compound	case	theory	remark	F 1s core-level binding energy (CLBE, from the surface's pre-adsorption vacuum level, aligned to one measured peak) [eV]
bare monoclinic HfO2(001)	F atom (bonded to W; one of 2 alike) of intact adsorbed WF6, coverage 0.95 per nm²	PBEsol ΔSCF on r2SCAN+rVV10 geometries	its lab check passed, but had no case like this; the surface is metastable, as it has a lower form; at best metastable, as a reacted form is lower; a bond of the surface opens; less sure, as electrons probably drifted into a level that the hole pulls down	691.94